DFT results

We ran r²SCAN on an O atom (bonded to 1 In, 1 Ga and 1 Zn; 2.71 Å from the defect) at an O vacancy holding one H (charge +1; as H on metal; the missing O was bonded to 2 In and 1 Ga; nearest metals Ga at 1.9 Å, In at 2.1 Å, In at 2.5 Å, Ga at 3.5 Å and In at 3.5 Å) in amorphous phase of InGaZnO4 (270 K/ps quench) (remark: not checked against measurements; a learned potential made the glass; without the cell's charged background, about 0.2 eV higher per unit of positive charge; with the core hole its sign may differ) and found that its initial-state O 1s binding-energy shift (relative to its element's mean in the defect-free film) is -0.07 eV and its initial-state O 1s binding-energy shift (relative to the same atom without the defect) is 0.19 eV.